Calculated properties

## L12 PtFe3, Sn substitutional on Fe (Sn_Fe), 1/24 substitution
vdW-DF2 results
remark: doubtful: it includes the strain energy of another functional's geometry
substitutional energy: 0.5 eV

## Ga2ZnAuSc4 in R-3m, no. 166, Li substitutional on Zn (Li_Zn), 1/4 substitution
HSE06 results
substitutional energy: 0.3 eV

## InSbTe2 in R3m, no. 160, Se substitutional on Te (Se_Te) (site 1 of 2), 1/14 substitution
WC results
remark: doubtful: it includes the strain energy of another functional's geometry
substitutional energy: -0.2 eV

## GaIr2Mn2Ti2Si in P-4m2, no. 115, Sn substitutional on Si (Sn_Si), 1/4 substitution
PET-OMat-S (machine-learned potential) results
substitutional energy: 1.6 eV

## SnZn2Se4 in I-4, no. 82, In substitutional on Sn (In_Sn), 1/5 substitution
PET-OMat-S (machine-learned potential) results
substitutional energy: 0.1 eV

## Al2In6P7Sb in R3m, no. 160, Ru substitutional on In (Ru_In) (site 2 of 6), 1/18 substitution
r2SCAN+rVV10 results
remark: doubtful: it includes the strain energy of another functional's geometry
substitutional energy: 1.7 eV

## W3La2O12 in C2/c, no. 15, Cd substitutional on La (Cd_La), 1/4 substitution
PBEsol results
substitutional energy: 9.2 eV

## Ti3Sn in Pm-3m, V substituting for Sn, 1 in 8
PET-OMat-S (machine-learned potential) results
substitutional energy: 1.3 eV

## AgIBr2 in C2/m, Zn substituting for Ag, 1 in 8
PBEsol results
substitutional energy: -0.5 eV

## V3Co in Pm-3n, Pt substituting for Co, 1 in 8
PBEsol results
substitutional energy: -0.8 eV

## Pt2S2SeTe in Cm, no. 8, Bi substitutional on Pt (Bi_Pt) (next to 1 S, 2 Se and 3 Te), 1/12 substitution
rVV10 results
substitutional energy: 1.3 eV

## CdSiP2 chalcopyrite, Zn substitutional on Si (Zn_Si), 1/8 substitution
r2SCAN+rVV10 results
substitutional energy: 1.9 eV

## Pt2VSe4Te2 in C2/m, no. 12, Bi substitutional on Te (Bi_Te), 1/6 substitution
vdW-DF2 results
remark: doubtful: it includes the strain energy of another functional's geometry
substitutional energy: 0.2 eV

## infinite-layer SrCuO2 in P4/mmm, Ca substituting for Sr, 1 in 8
HSE06 results
substitutional energy: -0.2 eV

## GeI2 in P63mc, no. 186, Ga substitutional on Ge (Ga_Ge), 1/8 substitution
rVV10 results
substitutional energy: 0.2 eV

## Cd5HgSe3Te3 in P3m1, I substituting for Se (site 1 of 3), 1 in 9
MS-PBEl results
remark: doubtful: it includes the strain energy of another functional's geometry
substitutional energy: 0.9 eV